Simulation summary

[r2SCAN] NbMnIn in P63/mmc (remark: without LO-TO splitting): maximum zone-center phonon frequency (no LO-TO splitting) = 226 cm^-1
[SevenNet-l3i5 (machine-learned potential)] Zr2TiMg3 in P4/mmm, no. 123 (remark: doubtful: it relaxed to a cell whose proportions differ from the given one's by over 8%; without LO-TO splitting): maximum zone-center phonon frequency (no LO-TO splitting) = 297 cm^-1
[SevenNet-0 (machine-learned potential)] Zn3Hg2SeTe4 in R3m (remark: without LO-TO splitting): maximum zone-center phonon frequency (no LO-TO splitting) = 165 cm^-1
[PET-OMAD-S (machine-learned potential)] ordered PbSnS0.5Te1.5 in P4/mmm, no. 123 (remark: without LO-TO splitting): maximum zone-center phonon frequency (no LO-TO splitting) = 191 cm^-1
[MACE-MPA-0 (machine-learned potential)] ZrNi5Ag2 in I4/mmm, no. 139 (remark: without LO-TO splitting): maximum zone-center phonon frequency (no LO-TO splitting) = 224 cm^-1
[PBEsol] SrCuAsF in P4/nmm, no. 129 (remark: without LO-TO splitting): maximum zone-center phonon frequency (no LO-TO splitting) = 289 cm^-1
[PBEsol] ScNiPd3In in R3m (remark: without LO-TO splitting): maximum zone-center phonon frequency (no LO-TO splitting) = 329 cm^-1
[BEEF-vdW] HfWN in P4/nmm, no. 129 (remark: without LO-TO splitting): maximum zone-center phonon frequency (no LO-TO splitting) = 568 cm^-1
[HSE06+D3(BJ)] CTe2 in Cmce, no. 64 (remark: without LO-TO splitting): maximum zone-center phonon frequency (no LO-TO splitting) = 1104 cm^-1
[MACE-MPA-0 (machine-learned potential)] Zr2NiAu3 in P4mm, no. 99 (remark: without LO-TO splitting): maximum zone-center phonon frequency (no LO-TO splitting) = 201 cm^-1
[MACE-MPA-0 (machine-learned potential)] ZrGaNi6 in P4/mmm (remark: without LO-TO splitting): maximum zone-center phonon frequency (no LO-TO splitting) = 244 cm^-1
[PET-OMat-S (machine-learned potential)] Pt2CuAl4 in I4/mmm, no. 139 (remark: without LO-TO splitting): maximum zone-center phonon frequency (no LO-TO splitting) = 317 cm^-1